DFT results

crystal & symmetry & system & method & highest principal long-wave refractive index & energy of the single oscillator that stands for its dispersion [eV] \\
\hline
Ga$_2$SrAs$_2$ & P2/m, monoclinic & - & r²SCAN+rVV10 with the gap of HSE06, with independent particles & 3.40 & 3.1 \\
Sr$_3$SiO$_5$ & P4/ncc, tetragonal & - & r²SCAN with the gap of HSE06, with independent particles & 1.76 & 11.6 \\
ordered CdSe$_{0.25}$S$_{0.75}$ & Pmn2$_1$, orthorhombic & - & r²SCAN+rVV10 with the gap of HSE06, with independent particles & 2.34 & 5.5 \\
Nb$_3$LiO$_8$ & P2$_1$/c, monoclinic & - & r²SCAN with the gap of HSE06, with independent particles & 2.24 & 7.8 \\
Sb2TeSe2 & R3m & - & r²SCAN+rVV10 with the gap of HSE06, with independent particles & 5.43 & 1.7 \\
Ca4TiSn3Si4O20 & P-1 & - & r²SCAN with the gap of HSE06, with independent particles & 1.80 & 10.8 \\
Ba5In4Te4S7 & Imm2 & - & r²SCAN+rVV10 with the gap of HSE06, with independent particles & 2.52 & 4.9 \\
rhombohedral TiBaO$_3$ & - & - & r²SCAN with the gap of HSE06, with independent particles & 2.22 & 7.9 \\
ottemannite Sn$_2$S$_3$ & - & - & r²SCAN with the gap of HSE06, with independent particles & 3.14 & 3.8 \\
Bi$_2$Ba$_5$O$_2$ & P4/mmm, tetragonal & - & r²SCAN with the gap of HSE06, with independent particles & 3.00 & 2.5 \\
γ-Ag2WO4 & Fd-3m & gap: own & r²SCAN with the gap of HSE06, with independent particles & 2.03 & 8.8 \\
NbNaO$_2$ & P6$_3$/mmc, hexagonal & - & r²SCAN with the gap of HSE06, with independent particles & 2.98 & 4.4 \\
In$_4$Sb$_2$S$_9$ & P$\bar{3}$c1, trigonal & - & r²SCAN with the gap of HSE06, with independent particles & 3.14 & 3.6 \\
WSr$_3$O$_6$ & Cc, monoclinic & - & r²SCAN with the gap of HSE06, with independent particles & 2.00 & 8.8 \\
ScBiTe$_3$ & R3m, rhombohedral & - & r²SCAN with the gap of HSE06, with independent particles & 3.84 & 2.8 \\
CdInAsS & R3m & - & r²SCAN with the gap of HSE06, with independent particles & 2.90 & 2.9 \\
ZnBa$_2$Sb$_2$ & Ibam, orthorhombic & - & r²SCAN with the gap of HSE06, with independent particles & 3.32 & 2.8 \\
InYBa$_2$Te$_5$ & Cmc2$_1$, orthorhombic & - & r²SCAN with the gap of HSE06, with independent particles & 2.74 & 4.1 \\
PbTi2SnO6 & P4/mmm & - & r²SCAN with the gap of HSE06, with independent particles & 2.68 & 6.0 \\
Rb2CdSnTe4 & I-42m & gap: G0W0 & r²SCAN with the gap of G0W0 from r²SCAN, with independent particles & 2.60 & 4.9 \\
InSe & R3m, rhombohedral & - & r²SCAN with the gap of HSE06, with independent particles & 2.93 & 3.4 \\
RuGa2 & Fddd & - & r²SCAN+rVV10 with the gap of HSE06, with independent particles & 4.89 & 2.7 \\
wolframite-type WZnO$_4$ & - & - & r²SCAN+rVV10 with the gap of HSE06, with independent particles & 2.29 & 7.9 \\
Ti$_2$CaSrO$_6$ & Cmcm, orthorhombic & - & r²SCAN with the gap of HSE06, with independent particles & 2.25 & 7.2 \\